compound  space group  method  result
Pb₃(BO₃)₂  C2/m  r²SCAN+rVV10  exfoliation energy 28.9 meV/Å²; exfoliation energy 45 meV/atom; layer ionisation energy 5.40 eV
LiTl₂AsS₄  Fddd  r²SCAN+rVV10  exfoliation energy 15.3 meV/Å²; exfoliation energy 69 meV/atom; exfoliation energy from a better stacking 24.7 meV/Å²
PdTeI₂  P-1  r²SCAN+rVV10  exfoliation energy 19.5 meV/Å²; exfoliation energy 71 meV/atom; layer ionisation energy 5.91 eV
SrCaRhZn  R3m  r²SCAN+rVV10  exfoliation energy 41.2 meV/Å²; exfoliation energy 163 meV/atom; layer states at Fermi level 0.42 per eV per atom; layer step in vacuum level 0.24 eV; layer net moment 0.44 μB per formula unit
Sr₂S  P4/nmm  r²SCAN+rVV10  exfoliation energy 56.3 meV/Å²; exfoliation energy 171 meV/atom; layer work function 2.40 eV; layer thickness between outermost nuclei 8.97 Å; layer strain when freed -0.7 %
TaOI₂  C2/m  r²SCAN+rVV10  exfoliation energy 16.2 meV/Å²; exfoliation energy 58 meV/atom; layer ionisation energy 5.29 eV
BiInS₂  R3m  r²SCAN+rVV10  exfoliation energy 23.1 meV/Å²; exfoliation energy 80 meV/atom; exfoliation energy without relaxing the layer 28.2 meV/Å²; exfoliation energy from a better stacking 24.8 meV/Å²
AlSbO3  P212121  r²SCAN+rVV10  exfoliation energy 23.2 meV/Å²; exfoliation energy 63 meV/atom; exfoliation energy without relaxing the layer 31.1 meV/Å²
AlPSe  P2₁/m  r²SCAN+rVV10  exfoliation energy 12.7 meV/Å²; exfoliation energy 53 meV/atom; exfoliation energy from a better stacking 14.0 meV/Å²; layer ionisation energy 5.19 eV; layer electron affinity 4.09 eV
Tl₂SnTeO₆  P-31c  r²SCAN+rVV10  exfoliation energy 17.4 meV/Å²; exfoliation energy 43 meV/atom; layer ionisation energy 5.94 eV
barium diselenide  I4₁/amd  r²SCAN+rVV10  exfoliation energy 20.5 meV/Å²; exfoliation energy 133 meV/atom; exfoliation energy from a better stacking 21.6 meV/Å²; layer ionisation energy 4.80 eV
BiSb₃Te₃S₃  Cm  r²SCAN+rVV10  exfoliation energy 16.9 meV/Å²; exfoliation energy 50 meV/atom; exfoliation energy from a better stacking 18.4 meV/Å²
SnSb3Te6  Cm  r²SCAN+rVV10  exfoliation energy 21.5 meV/Å²; exfoliation energy 67 meV/atom; layer states at Fermi level 0.33 per eV per atom; layer step in vacuum level 0.02 eV; layer thickness between outermost nuclei 7.43 Å
TiCl3  C2/c  r²SCAN+U+rVV10  exfoliation energy 11.8 meV/Å²; exfoliation energy 49 meV/atom; layer ionisation energy 6.61 eV; layer electron affinity 4.90 eV
Nb₂VSe₆  P-1  r²SCAN+rVV10  exfoliation energy 20.8 meV/Å²; exfoliation energy 74 meV/atom; exfoliation energy from a better stacking 22.8 meV/Å²; layer ionisation energy 5.36 eV
CrSn2F6  P-1  r²SCAN+U+rVV10  exfoliation energy 20.6 meV/Å²; exfoliation energy 56 meV/atom; layer ionisation energy 4.44 eV
CaCeBr6  C2/m  r²SCAN+rVV10  exfoliation energy 11.8 meV/Å²; exfoliation energy 70 meV/atom; layer ionisation energy 7.54 eV; layer electron affinity 6.33 eV; layer thickness between outermost nuclei 3.85 Å
AuInS2  Ibam  r²SCAN+rVV10  exfoliation energy 23.0 meV/Å²; exfoliation energy 124 meV/atom; layer ionisation energy 6.33 eV; layer electron affinity 3.34 eV
Ti₂CTe₂  P-3m1  r²SCAN+rVV10  exfoliation energy 25.5 meV/Å²; exfoliation energy 48 meV/atom; layer states at Fermi level 0.94 per eV per atom; layer work function 4.61 eV; layer thickness between outermost nuclei 6.30 Å
NbSe₂S  P2₁/m  r²SCAN+rVV10  exfoliation energy 25.5 meV/Å²; exfoliation energy 57 meV/atom; layer states at Fermi level 0.27 per eV per atom; layer work function 4.77 eV; layer thickness between outermost nuclei 6.02 Å
InSn3Se6  P21/m  r²SCAN+rVV10  exfoliation energy 24.6 meV/Å²; exfoliation energy 59 meV/atom; layer states at Fermi level 0.09 per eV per atom; layer work function 4.71 eV; layer thickness between outermost nuclei 9.54 Å
P  Pm  r²SCAN+rVV10  exfoliation energy 8.0 meV/Å²; exfoliation energy 27 meV/atom; exfoliation energy from a better stacking 16.5 meV/Å²; layer ionisation energy 5.26 eV
Hf₃SbS₈  R-3m  r²SCAN+rVV10  exfoliation energy 16.0 meV/Å²; exfoliation energy 63 meV/atom; exfoliation energy from a better stacking 17.0 meV/Å²; layer states at Fermi level 0.14 per eV per atom; layer work function 6.01 eV
Pt₂IrSe₆  C2/m  r²SCAN+rVV10  exfoliation energy 29.3 meV/Å²; exfoliation energy 115 meV/atom; exfoliation energy from a better stacking 38.8 meV/Å²; layer states at Fermi level 0.66 per eV per atom; layer work function 5.76 eV
BiScSe3  R3m  r²SCAN+rVV10  exfoliation energy 21.3 meV/Å²; exfoliation energy 59 meV/atom; layer step in vacuum level 1.16 eV; layer thickness between outermost nuclei 6.61 Å
PtRhSe₄  P2/m  r²SCAN+rVV10  exfoliation energy 46.0 meV/Å²; exfoliation energy 182 meV/atom; layer states at Fermi level 0.94 per eV per atom; layer work function 5.82 eV; layer net moment 0.33 μB per formula unit
Zr3TiTe20  Amm2  r²SCAN+rVV10  exfoliation energy 16.7 meV/Å²; exfoliation energy 76 meV/atom; layer step in vacuum level 0.02 eV; layer thickness between outermost nuclei 5.39 Å; layer spacing in the crystal 7.35 Å
Ge₃F₈  P2₁/c  r²SCAN+rVV10  exfoliation energy 21.8 meV/Å²; exfoliation energy 64 meV/atom; layer ionisation energy 7.71 eV; layer electron affinity 2.45 eV; layer thickness between outermost nuclei 2.57 Å
CuHP₂O₆  C2/c  r²SCAN+rVV10  exfoliation energy 19.9 meV/Å²; exfoliation energy 46 meV/atom; layer ionisation energy 6.04 eV; layer electron affinity 3.12 eV
CuVO(SeO₃)₂  P2₁/c  r²SCAN+rVV10  exfoliation energy 22.7 meV/Å²; exfoliation energy 38 meV/atom; layer ionisation energy 5.14 eV; layer electron affinity 4.72 eV
MoSe2  P63/mmc  r²SCAN+rVV10  exfoliation energy 20.6 meV/Å²; exfoliation energy 65 meV/atom; exfoliation energy from a better stacking 22.7 meV/Å²; layer ionisation energy 5.58 eV; layer electron affinity 4.01 eV
NiFeSe₂  P-4m2  r²SCAN+rVV10  exfoliation energy 24.7 meV/Å²; exfoliation energy 86 meV/atom; layer states at Fermi level 0.72 per eV per atom; layer work function 5.15 eV; layer net moment 0.86 μB per formula unit